Simulation summary

- delta-dithulium trisulfide: r2SCAN meta-GGA splitting of the top two valence bands 0.12 eV
- AcAlWO6 (P-31c): r2SCAN meta-GGA splitting of the top two valence bands 0.26 eV
- cubic KSrBiHfO6 (F-43m): r2SCAN meta-GGA splitting of the top two valence bands 0.00 eV
- trigonal CaGaIO6 (P-31c): r2SCAN meta-GGA splitting of the top two valence bands 0.00 eV
- monoclinic C4H14Li2O12P4 (C2/c): r2SCAN+rVV10 splitting of the top two valence bands 0.00 eV
- Rb3Hg2F7 (I4/mmm): r2SCAN meta-GGA splitting of the top two valence bands 0.00 eV
- orthorhombic LiBi3O4Cl2 (Amm2): r2SCAN meta-GGA splitting of the top two valence bands 0.11 eV
- rhombohedral Cu3VSeS3 (R3m): r2SCAN meta-GGA splitting of the top two valence bands 0.00 eV
- tetragonal sodium mercury selenide Na2HgSe2 (I4/mmm): r2SCAN+rVV10 splitting of the top two valence bands 0.00 eV
- monoclinic gallium titanium fluoride Ga2TiF6 (C2/m): r2SCAN+U+rVV10 splitting of the top two valence bands 1.06 eV
- monoclinic potassium calcium mercury fluoride K2CaHgF6 (P2_1/c): r2SCAN meta-GGA splitting of the top two valence bands 0.00 eV
- Si2(CN2)N2 (Aea2): r2SCAN meta-GGA splitting of the top two valence bands 0.00 eV
- triclinic C12H9Br2NO2S (P-1): r2SCAN+rVV10 splitting of the top two valence bands 0.03 eV
- monoclinic cesium rubidium titanium oxide CsRbTiO3 (C2/c): r2SCAN meta-GGA splitting of the top two valence bands 0.07 eV
- KTl2GaCl6 (P-3m1): r2SCAN+rVV10 splitting of the top two valence bands 0.04 eV
- orthorhombic Ba2TeS (Pmmn): r2SCAN+rVV10 splitting of the top two valence bands 0.00 eV